Q: What does r²SCAN+rVV10 give for a free-standing (001) film of 8 cation layers cut from tetragonal (P42/nmc) ZrO2 (indexed on a 3.6 × 3.6 × 5.2 Å cell, with 2 × (O replaced by 2 F) on each face per 26 Å² cell) (remark: not checked against measurements; the film left that phase as it relaxed, and what it became depends on the search)?
A: The effective coordination number in cation layer 1 (counted from the surface, mean of both faces) is 7.5, the effective coordination number in cation layer 2 (counted from the surface, mean of both faces) is 6.8, the effective coordination number in cation layer 3 (counted from the surface, mean of both faces) is 7.2 and the effective coordination number in cation layer 4 (counted from the surface, mean of both faces) is 7.1.

Q: What does r²SCAN+rVV10 give for a slab model of the monoclinic Hf0.5Zr0.5O2 (110) surface (P21/c, free-standing, 8 cation layers) (Hf and Zr in alternate planes, with 3 × (O replaced by 2 F) on each face per 38 Å² cell) (remark: not checked against measurements)?
A: The effective coordination number in cation layer 1 (counted from the face with the higher vacuum level) is 5.6, the effective coordination number in cation layer 2 (counted from the face with the higher vacuum level) is 7.4, the effective coordination number in cation layer 3 (counted from the face with the higher vacuum level) is 6.7, the effective coordination number in cation layer 4 (counted from the face with the higher vacuum level) is 6.7, the effective coordination number in cation layer 5 (counted from the face with the higher vacuum level) is 6.7 and the effective coordination number in cation layer 6 (counted from the face with the higher vacuum level) is 6.7.

Q: What does r²SCAN+rVV10 give for an unsupported 6-cation-layer HfO2 (001) slab cleaved from the tetragonal P42/nmc phase (indexed on a 3.6 × 3.6 × 5.2 Å cell, with 1 H2O taken up on each face per 25 Å² cell) (remark: not checked against measurements; the film left that phase as it relaxed, and what it became depends on the search)?
A: The effective coordination number in cation layer 1 (counted from the surface, mean of both faces) is 6.2, the effective coordination number in cation layer 2 (counted from the surface, mean of both faces) is 6.6 and the effective coordination number in cation layer 3 (counted from the surface, mean of both faces) is 6.8.